First-principles data

compound	case	functional	remark	adsorption energy (negative if bound) [eV]
O3 adsorbed on amorphous SiO2 with 2.1 OSiMe3 and 2.1 OH per nm²	coverage 0.69 per nm², intact	r2SCAN+rVV10 in VASP	not checked against measurements; one small patch, and a learned potential made the glass; the surface is metastable, as it has a lower form; at best metastable, as a reacted form is lower in r2SCAN+rVV10	-0.33